| Compound | Space group | Method | Result |
|---|---|---|---|
| hexagonal scandium silicide Sc5Si3 | P63/mcm | r2SCAN | mean interband ε″ (800–2500 nm) 22 |
| monoclinic strontium iron nitride Sr2FeN2 | C2/m | r2SCAN | effective mass of electrons 1.30 m0 |
| orthorhombic AuSb2Se | Pmmm | r2SCAN | reflectivity at 450 nm 75 %; reflectivity at 550 nm 73 %; reflectivity at 633 nm 69 %; reflectivity at 650 nm 69 % |
| Rb3CaMg2Br9 | P-3m1 | r2SCAN+rVV10 | main component Vzz of the EFG tensor at Ca -0.199 ×10²¹ V/m²; Ca quadrupolar asymmetry parameter ηQ 0.00; unsigned quadrupole coupling constant (QCC) of Ca 0.196 MHz; highest nuclear quadrupole resonance frequency of calcium 0.042 MHz; main component Vzz of the EFG tensor at Mg 0.028 ×10²¹ V/m²; Mg quadrupolar asymmetry parameter ηQ 0.00 |
| orthorhombic La-Au-In compound La3Au4In4 | Immm | r2SCAN | single-crystal elastic constant C11 127 GPa; single-crystal elastic constant C12 75.8 GPa; single-crystal elastic constant C13 58.1 GPa; single-crystal elastic constant C22 107 GPa; single-crystal elastic constant C23 56.1 GPa; single-crystal elastic constant C33 118 GPa |
| orthorhombic calcium rhodium germanide CaRhGe2 | Cmcm | r2SCAN | formation energy -0.66 eV/atom |
| Mg2Rh6C | Fm-3m | r2SCAN | modulus of elasticity in shear 94.5 GPa; E-modulus 246 GPa; Poisson's ratio σ 0.30; theoretical density 9.27 g/cc; bulk modulus (K) 210 GPa; universal anisotropy factor AU 0.28 |
| rhombohedral Pt-Ag-In compound Pt2AgIn4 | R-3m | r2SCAN | main component Vzz of the EFG tensor at Ag -15.4 ×10²¹ V/m²; Ag quadrupolar asymmetry parameter ηQ 0.00 |
| KV4O8 | C2/m | r2SCAN+U | K 3p PDOS per atom integrated over occupied states 6.0; occupied K 3p band centre relative to the VBM -13.72 eV; V 3d PDOS per atom integrated over occupied states 3.0; occupied V 3d band centre relative to the VBM -3.70 eV; O 2p PDOS per atom integrated over occupied states 4.9; occupied O 2p band centre relative to the VBM -4.41 eV |
| Ca2Cu3AgAs4 | P-4m2 | r2SCAN | modulus of elasticity in shear 28.8 GPa; E-modulus 77.5 GPa; Poisson's ratio σ 0.35; theoretical density 6.10 g/cc; bulk modulus (K) 84.1 GPa; universal anisotropy factor AU 0.26 |
| orthorhombic rubidium mercury plutonium sulfide RbHgPuS3 | Cmcm | r2SCAN+rVV10 | electron mass parallel to the c-axis 2.1 m0; me* along a 6.8 m0 |
| triclinic copper zinc fluoride Cu3ZnF8 | P1 | r2SCAN shifted to the HSE06 gap | direct-transition absorption onset at α = 1 × 10⁴ cm⁻¹ 4.29 eV; calculated optical absorption onset relative to Eg 0.03 eV; direct-transition absorption onset at α = 10 × 10⁴ cm⁻¹ 4.30 eV; optical absorption coefficient for vertical transitions at a wavelength of 589 nm 0.00 per μm; ideal solar conversion efficiency of a 0.5 micron thick PV cell without phonon-assisted absorption 0.0 % |